Calculated properties

When Cu2GeSe3 in P31m is calculated with r²SCAN, the states at the Fermi level per eV per atom of its element (Cu 3d) is 0.28, the states at the Fermi level per eV per atom of its element (Ge 4s) is 0.34, the states at the Fermi level per eV per atom of its element (Ge 4p) is 0.18 and the states at the Fermi level per eV per atom of its element (Se 4p) is 0.47.
We ran r²SCAN on AuNb in P4/mmm, no. 123 and found that its states at the Fermi level per eV per atom of its element (Nb 4d) is 1.07 and its states at the Fermi level per eV per atom of its element (Au 5d) is 0.18.
We ran r²SCAN on Pt<sub>3</sub>NiHf<sub>4</sub> in Pm, no. 6 and found that its states at the Fermi level per eV per atom of its element (Hf 5d) is 0.79, its states at the Fermi level per eV per atom of its element (Ni 3d) is 0.30 and its states at the Fermi level per eV per atom of its element (Pt 5d) is 0.11.
We ran r2SCAN+U on CaMn7O12 in Im-3 and found that its states at the Fermi level per eV per atom of its element (Ca 3d) is 0.005, its states at the Fermi level per eV per atom of its element (Mn 3d) is 0.18 and its states at the Fermi level per eV per atom of its element (O 2p) is 0.079.
When NiYSb in P6<sub>3</sub>mc, no. 186 is calculated with r²SCAN, the states at the Fermi level per eV per atom of its element (Y 4d) is 0.12, the states at the Fermi level per eV per atom of its element (Ni 3d) is 0.079, the states at the Fermi level per eV per atom of its element (Sb 5s) is 0.003 and the states at the Fermi level per eV per atom of its element (Sb 5p) is 0.060.
When ZnNiCoTa in F-43m, no. 216 is calculated with r²SCAN, the states at the Fermi level per eV per atom of its element (Ta 5d) is 0.38, the states at the Fermi level per eV per atom of its element (Co 3d) is 0.10, the states at the Fermi level per eV per atom of its element (Ni 3d) is 0.19 and the states at the Fermi level per eV per atom of its element (Zn 3d) is 0.007.
We ran r²SCAN on CuY<sub>2</sub>Si in P2<sub>1</sub>/m, no. 11 and found that its states at the Fermi level per eV per atom of its element (Y 4d) is 0.76, its states at the Fermi level per eV per atom of its element (Cu 3d) is 0.068 and its states at the Fermi level per eV per atom of its element (Si 3p) is 0.15.
We ran r²SCAN on IrFe<sub>3</sub>La<sub>4</sub>Si<sub>4</sub> in P-4m2, no. 115 and found that its states at the Fermi level per eV per atom of its element (La 5d) is 0.86, its states at the Fermi level per eV per atom of its element (La 4f) is 0.083, its states at the Fermi level per eV per atom of its element (Fe 3d) is 0.92, its states at the Fermi level per eV per atom of its element (Ir 5d) is 0.16 and its states at the Fermi level per eV per atom of its element (Si 3p) is 0.17.
We ran r²SCAN on VNiB2 in Pnma and found that its states at the Fermi level per eV per atom of its element (V 3d) is 0.85, its states at the Fermi level per eV per atom of its element (Ni 3d) is 0.47 and its states at the Fermi level per eV per atom of its element (B 2p) is 0.080.
We ran r2SCAN+rVV10 on InCu<sub>2</sub>Bi<sub>2</sub>O<sub>4</sub>Te<sub>2</sub> in I4/mmm, no. 139 and found that its states at the Fermi level per eV per atom of its element (Te 5s) is 0.015 and its states at the Fermi level per eV per atom of its element (Te 5p) is 0.55.
When CuNiHf in Cmcm, no. 63 is calculated with r²SCAN, the states at the Fermi level per eV per atom of its element (Hf 5d) is 0.61, the states at the Fermi level per eV per atom of its element (Ni 3d) is 0.28 and the states at the Fermi level per eV per atom of its element (Cu 3d) is 0.12.
When Mg<sub>2</sub>ScLa in P4/mmm, no. 123 is calculated with r²SCAN, the states at the Fermi level per eV per atom of its element (La 5d) is 1.53, the states at the Fermi level per eV per atom of its element (La 4f) is 0.14 and the states at the Fermi level per eV per atom of its element (Sc 3d) is 1.16.
We ran r²SCAN on Ir<sub>4</sub>MnCa<sub>2</sub>Si<sub>3</sub> in P-4m2, no. 115 and found that its states at the Fermi level per eV per atom of its element (Ca 3d) is 0.22, its states at the Fermi level per eV per atom of its element (Mn 3d) is 0.26, its states at the Fermi level per eV per atom of its element (Ir 5d) is 0.26 and its states at the Fermi level per eV per atom of its element (Si 3p) is 0.25.
We ran r²SCAN on TiNi6Ga in P4/mmm and found that its states at the Fermi level per eV per atom of its element (Ti 3d) is 0.18, its states at the Fermi level per eV per atom of its element (Ni 3d) is 0.69, its states at the Fermi level per eV per atom of its element (Ga 4s) is 0.021 and its states at the Fermi level per eV per atom of its element (Ga 4p) is 0.11.
We ran r²SCAN on GaY<sub>3</sub>OS in P2<sub>1</sub>/m, no. 11 and found that its states at the Fermi level per eV per atom of its element (Y 4d) is 0.48, its states at the Fermi level per eV per atom of its element (Ga 4s) is 0.007, its states at the Fermi level per eV per atom of its element (Ga 4p) is 0.23, its states at the Fermi level per eV per atom of its element (O 2p) is 0.037 and its states at the Fermi level per eV per atom of its element (S 3p) is 0.031.
We ran r²SCAN on vanadium monoboride in I4<sub>1</sub>/amd, no. 141 and found that its states at the Fermi level per eV per atom of its element (V 3d) is 0.59 and its states at the Fermi level per eV per atom of its element (B 2p) is 0.039.
We ran r2SCAN+U+rVV10 on Rb2NiI5 in I4mm and found that its states at the Fermi level per eV per atom of its element (Ni 3d) is 0.041 and its states at the Fermi level per eV per atom of its element (I 5p) is 0.13.
When SrCuSn2Se4 in Cmcm is calculated with r2SCAN+rVV10, the states at the Fermi level per eV per atom of its element (Sr 4d) is 0.12, the states at the Fermi level per eV per atom of its element (Cu 3d) is 0.17, the states at the Fermi level per eV per atom of its element (Sn 5s) is 0.29, the states at the Fermi level per eV per atom of its element (Sn 5p) is 0.086 and the states at the Fermi level per eV per atom of its element (Se 4p) is 0.29.
We ran r²SCAN on MoTiN in P4/nmm, no. 129 and found that its states at the Fermi level per eV per atom of its element (Ti 3d) is 0.56, its states at the Fermi level per eV per atom of its element (Mo 4d) is 0.78 and its states at the Fermi level per eV per atom of its element (N 2p) is 0.15.
We ran r2SCAN+rVV10 on ZrGaBa<sub>2</sub>Te<sub>5</sub> in Cmc2<sub>1</sub>, no. 36 and found that its states at the Fermi level per eV per atom of its element (Ba 5d) is 0.082, its states at the Fermi level per eV per atom of its element (Ga 4s) is 0.30, its states at the Fermi level per eV per atom of its element (Ga 4p) is 0.12, its states at the Fermi level per eV per atom of its element (Zr 4d) is 1.56, its states at the Fermi level per eV per atom of its element (Te 5s) is 0.010 and its states at the Fermi level per eV per atom of its element (Te 5p) is 0.11.
We ran r²SCAN on Cu<sub>4</sub>Sc<sub>3</sub>Y in P4/mmm, no. 123 and found that its states at the Fermi level per eV per atom of its element (Y 4d) is 0.68, its states at the Fermi level per eV per atom of its element (Sc 3d) is 0.78 and its states at the Fermi level per eV per atom of its element (Cu 3d) is 0.095.
When CuLaCaGe<sub>3</sub> in Fmmm, no. 69 is calculated with r²SCAN, the states at the Fermi level per eV per atom of its element (Ca 3d) is 0.45, the states at the Fermi level per eV per atom of its element (La 5d) is 0.83, the states at the Fermi level per eV per atom of its element (La 4f) is 0.093, the states at the Fermi level per eV per atom of its element (Cu 3d) is 0.084, the states at the Fermi level per eV per atom of its element (Ge 4s) is 0.019 and the states at the Fermi level per eV per atom of its element (Ge 4p) is 0.22.
When InHfSc<sub>2</sub>C in P4/mmm, no. 123 is calculated with r²SCAN, the states at the Fermi level per eV per atom of its element (Sc 3d) is 0.52, the states at the Fermi level per eV per atom of its element (Hf 5d) is 0.75, the states at the Fermi level per eV per atom of its element (In 5s) is 0.002, the states at the Fermi level per eV per atom of its element (In 5p) is 0.016 and the states at the Fermi level per eV per atom of its element (C 2p) is 0.051.
When RhVNb<sub>2</sub> in Ama2, no. 40 is calculated with r²SCAN, the states at the Fermi level per eV per atom of its element (Nb 4d) is 0.47, the states at the Fermi level per eV per atom of its element (V 3d) is 0.87 and the states at the Fermi level per eV per atom of its element (Rh 4d) is 0.35.